At the DFT-r2SCAN level, polar orthorhombic (Pca21) Hf0.5Zr0.5O2 with Ce on 18.8% of the cation sites (stress-free, one quasi-random Hf13Zr13Ce6O64 cell) (remark: not checked against measurements) shows a VRH bulk modulus of 207 GPa and a shear modulus G (VRH) of 95 GPa.